Calculated properties

We ran r²SCAN+D4 on NH4HPCl3 (space group #4) and found that its ρ is 1.66 g/cm^3 and its formation energy ΔEcp relative to the most competing phases is 36 meV/atom.
When Rb4OIBr (space group #107) is calculated with r²SCAN+rVV10, the ρ is 3.61 g/cm^3, the formation energy ΔEcp relative to the most competing phases is 15 meV/atom and the E_coh per atom is 2.85 eV atom⁻¹.
When CsNdZnTe3 (space group Cmcm) is calculated with GGA-PBE, the ρ is 5.10 g/cm^3 and the formation energy ΔEcp relative to the most competing phases is -12 meV/atom. As measured, it has a density of 5.45 g/cm³ (orthorhombic, 153 K, calculated from X-ray cell).
We ran r²SCAN on silver copper sulfide (AgCuS) (space group #62) and found that its ρ is 6.33 g/cm^3, its formation energy ΔEcp relative to the most competing phases is 17 meV/atom and its E_coh per atom is 3.42 eV atom⁻¹. Experimentally, AgCuS (stromeyerite, Cmcm) has a density of 6.33 g/cm³ (calculated from X-ray cell).
We ran r²SCAN on CoB2O4 (space group I-4) and found that its ρ is 4.12 g/cm^3, its formation energy ΔEcp relative to the most competing phases is 54 meV/atom and its E_coh per atom is 6.21 eV atom⁻¹.
When HfAuAl (space group #186) is calculated with r²SCAN, the ρ is 12.13 g/cm^3, the E_coh per atom is 5.08 eV atom⁻¹ and the electronic density of states at the Fermi level N(EF) is 0.22 per eV per atom.
We ran r²SCAN+U+rVV10 on Ca4CoO5 (space group R3m) and found that its ρ is 3.81 g/cm^3.
When GeAs4Te7 (space group P3m1) is calculated with optB86b-vdW, the ρ is 6.30 g/cm^3, the formation energy ΔEcp relative to the most competing phases is 1 meV/atom and the electronic density of states at the Fermi level N(EF) is 0.03 per eV per atom.
When K2RuSbO6 (space group R3) is calculated with r²SCAN, the ρ is 4.39 g/cm^3, the formation energy ΔEcp relative to the most competing phases is 32 meV/atom and the E_coh per atom is 4.31 eV atom⁻¹.
We ran r²SCAN on ZrTaC2 (space group #194) and found that its ρ is 10.26 g/cm^3, its formation energy ΔEcp relative to the most competing phases is 92 meV/atom, its E_coh per atom is 8.02 eV atom⁻¹ and its electronic density of states at the Fermi level N(EF) is 0.56 per eV per atom.
We ran r²SCAN on Tm6TlIn (space group Fm-3m) and found that its ρ is 10.26 g/cm^3 and its electronic density of states at the Fermi level N(EF) is 0.76 per eV per atom.
We ran r²SCAN+rVV10 on titanium azide trichloride (Ti(N3)Cl3) (space group #2) and found that its ρ is 2.36 g/cm^3, its formation energy ΔEcp relative to the most competing phases is 262 meV/atom and its E_coh per atom is 4.24 eV atom⁻¹.
We ran GGA-PBE on Ba2Cu3O4Br2 (space group #139) and found that its ρ is 4.86 g/cm^3, its formation energy ΔEcp relative to the most competing phases is 1 meV/atom, its E_coh per atom is 4.13 eV atom⁻¹ and its electronic density of states at the Fermi level N(EF) is 0.24 per eV per atom.
We ran GGA-PBE on Nb3B8 (space group #69) and found that its ρ is 5.67 g/cm^3, its formation energy ΔEcp relative to the most competing phases is 33 meV/atom, its E_coh per atom is 7.02 eV atom⁻¹ and its electronic density of states at the Fermi level N(EF) is 0.22 per eV per atom.
When NpCoB4 (space group #55) (non-spin-polarized) is calculated with r²SCAN, the ρ is 10.29 g/cm^3, the E_coh per atom is 5.96 eV atom⁻¹ and the electronic density of states at the Fermi level N(EF) is 1.695 per eV per atom.
We ran r²SCAN+rVV10 on Cs2TlBiBr6 (space group #225) and found that its ρ is 4.67 g/cm^3, its formation energy ΔEcp relative to the most competing phases is 41 meV/atom and its E_coh per atom is 2.89 eV atom⁻¹.